Calculated properties

U3PaRb3Se8 [R-3m] was studied in r²SCAN+rVV10, where its mean Bader basin volume V_Bader of Rb equals 29.2 Å3, its mean Bader basin volume V_Bader of Pa equals 21.8 Å3, its mean Bader basin volume V_Bader of U equals 22.8 Å3 and its mean Bader basin volume V_Bader of Se equals 38.7 Å3.
Within r2SCAN meta-GGA, PuAuAs2 [P4/nmm] is found to have a N_6d(EF) of Pu in states/(eV·Pu atom) of 0.077, a N_5f(EF) of Pu in states/(eV·Pu atom) of 0.79, a N_5d(EF) of Au in states/(eV·Au atom) of 0.019, a N_4s(EF) of As in states/(eV·As atom) of 0.013 and a N_4p(EF) of As in states/(eV·As atom) of 0.14.
VSmO3 [P2_1/c] was studied in HSE06 hybrid DFT (remark: 4f levels left out), where its calculated bandgap equals 2.8 eV.
Pt9Mn2Mo [P4/mmm] was studied in r²SCAN+SOC, where its orbital moment of Mo for c-axis magnetisation equals 0.055 μB, its orbital moment of Mn for c-axis magnetisation equals 0.026 μB, its orbital magnetic moment of molybdenum with spins along [110] equals 0.048 μB and its orbital magnetic moment of manganese with spins along [110] equals 0.028 μB.
Experimentally, PtSe2 (1T, P-3m1) has a band gap of 0.62 eV (film, bilayer, scanning tunneling spectroscopy). Within G0W0 and the Wannier-Mott model, for the lowest exciton, which may be dark or indirect, PtSe2 [P-3m1] (with r2SCAN cell and atomic positions) (remark: estimated for the indirect exciton, with the direct one at 1.20 eV, and with the binding by the Wannier–Mott model) is found to have a calculated Eg^opt of 0.81 eV.
CdCu2GeSeS3 [Cm] was studied in r2SCAN meta-GGA, where its Cu a-axis RMS displacement at 298 K equals 0.126 Å, its √⟨u_b²⟩ of Cu at 298 K equals 0.132 Å, its √⟨u_c²⟩ of Cu at 298 K equals 0.128 Å, its Cd a-axis RMS displacement at 298 K equals 0.118 Å, its √⟨u_b²⟩ of Cd at 298 K equals 0.118 Å and its √⟨u_c²⟩ of Cd at 298 K equals 0.128 Å.
Ba6RhAu [C2/m] was studied in r²SCAN+rVV10, where its main component Vzz of the EFG tensor at Au equals 5.33 ×10²¹ V/m², its ηQ(Au) equals 0.21, its Au quadrupolar coupling magnitude equals 70.5 MHz and its highest ν_NQR(Au) equals 35.5 MHz.
IrNi2Mg8 [C2/m] was studied in r2SCAN meta-GGA, where its ηQ(Ni) equals 0.15, its main component Vzz of the EFG tensor at Ir equals -8.17 ×10²¹ V/m² and its ηQ(Ir) equals 0.47.